Calculated properties

r2SCAN+rVV10 gives a single Mo adatom on Ta(110) a nearest-neighbor Ta distance at the lowest-energy site of 2.47 Å, a Δz from the clean surface's topmost atom, at the most stable binding site of 1.68 Å, a Bader charge q in the most favorable site of -0.53 e and an adatom local spin magnetic moment, magnitude, by Hirshfeld analysis at the energetically most favorable site of 0.00 Bohr magnetons.

rev-vdW-DF2 gives one Al adatom on pristine θ-TaN(0001) with Ta termination a shortest distance to an Ta atom at the transition state of the lowest-barrier hop of 2.64 Å, a transition-state height above the clean surface's topmost atom, for the lowest-barrier hop of 2.13 Å, a net atomic charge from Bader analysis at the saddle of the easiest hop of 0.13 e and a magnitude of the adatom's Hirshfeld magnetic moment (spin only) at the easiest hop's transition state of 0.00 Bohr magnetons.